tetragonal Au5Ru4 (space group I4/mmm)
functional: PBEsol
cell volume per atom: 15 Å3/atom